Computed values

compound & theory & remark & result \\
\hline
rhombohedral Pt3Te4(0001)/delafossite PtCoO2(01-12) interface & r²SCAN+rVV10 & - & interfacial work of separation 0.93 J/m2; shortest film–substrate distance 2.56 Å; Φ(Pt3Te4) − Φ(PtCoO2) -0.31 eV \\
Tl on GaSb(001) & r²SCAN & - & interfacial energy γ 0.47 J/m2 \\
TiIr/GaAs(001) metal-semiconductor junction & r²SCAN with HSE06 band edges & this method failed its lab check & Schottky barrier height for electrons 0.50 eV; Schottky barrier height for holes 0.72 eV \\
TiNi3 on AlN(0001) & r²SCAN with HSE06 band edges & this method failed its lab check & Schottky barrier height for electrons 3.10 eV; Schottky barrier height for holes 2.51 eV \\
chalcopyrite MgGeAs2(110)/tetragonal ZnGeAs2(110) interface & r²SCAN+rVV10 & - & interfacial work of separation 1.62 J/m2; shortest cross-interface distance d_min 2.42 Å; potential energy step across the interfacial dipole layer -0.27 eV \\
cubic RuAl(100)/cubic ScPt3(100) interface & r²SCAN+rVV10 & - & interfacial work of separation 4.35 J/m2; shortest film–substrate distance 2.49 Å; Φ(RuAl) − Φ(ScPt3) -0.24 eV \\
crystalline Os3Pd deposited on Al2O3, interfacial oxygen 2 nm⁻² & r²SCAN & a learned potential made the glass; this method failed its lab check & eWF 5.050 eV \\
Ag(111) on Ni2B(112) (CuAl2 structure) & r²SCAN+rVV10 & - & interfacial work of separation 2.73 J/m2; min(W_sep, 2γ_metal) 2.48 J/m2; θc 0 degrees; metal–substrate distance 1.75 Å \\
hexagonal perovskite Ba5Ta4O15(0001)/tetragonal MnF2(101) & r²SCAN+rVV10 with HSE06 band edges & - & Ev(Ba5Ta4O15) - Ev(MnF2) 0.88 eV; Ec(Ba5Ta4O15) - Ec(MnF2) 0.41 eV \\
Fd-3m ScNi2(111) on P63/mmc BN(0001) & r²SCAN+rVV10 & this method failed a lab check: work of separation & interfacial work of separation 0.86 J/m2 \\
P42/nmc ZrO2(001) on Pnma NiSi(001) & r²SCAN+rVV10 & this method missed its lab check & out-of-plane ε∞ of the film 4.71 \\
Pd(111) on a Sr-terminated orthorhombic perovskite-structured SrHfO3(010) substrate & r²SCAN+rVV10 & - & metal–substrate distance 2.35 Å \\